We ran transition-state theory on rev-vdW-DF2//r2SCAN+rVV10 on the reaction HfCl4 → HfCl3* + Cl* at a full inhibitor layer of aniline (bound by aniline → C6H6N* + H*; 2.7 per nm²) on bare amorphous Al2O3 (1.11 nm² cell, gas at 10 Pa) (remark: not checked against measurements; one patch of a glass that a learned potential made; with estimated vibrations) and found that its log k (base 10, k in s⁻¹) for the surface reaction from the adsorbed state at 250 °C is -5.9.